Simulation summary

| Crystal | Case | Method | Remark | Result |
|---|---|---|---|---|
| isolated slab with 8 metal-atom layers built from bulk ferroelectric Pca21 ZrO2 in the (011) orientation | unpassivated film, in-plane lattice biaxially strained by -3%, c is the polar axis, surface names follow its pre-relaxation polarization | r2SCAN+rVV10 | this method missed its lab check; the film left that phase as it relaxed, and what it became depends on the search | cation interlayer relaxation Δd_1,2 vs. bulk (counted from the P+ surface) -32.8 %; cation interlayer relaxation Δd_2,3 vs. bulk (counted from the P+ surface) 34.4 %; cation interlayer relaxation Δd_3,4 vs. bulk (counted from the P+ surface) -24.4 %; cation interlayer relaxation Δd_4,5 vs. bulk (counted from the P+ surface) 28.3 %; cation interlayer relaxation Δd_5,6 vs. bulk (counted from the P+ surface) -24.5 %; cation interlayer relaxation Δd_6,7 vs. bulk (counted from the P+ surface) 34.4 % |
| a free-standing (101) film of 5 cation layers cut from tetragonal (P42/nmc) HfO2 | indexed on a 3.6 × 3.6 × 5.2 Å cell, at -1.5% biaxial strain, bare | r2SCAN+rVV10 | this method missed its lab check | expansion (+) or contraction (−) of the 1–2 cation layer spacing relative to bulk (numbering starts at the outermost layer, both faces averaged) -3.0 %; expansion (+) or contraction (−) of the 2–3 cation layer spacing relative to bulk (numbering starts at the outermost layer, both faces averaged) -1.1 % |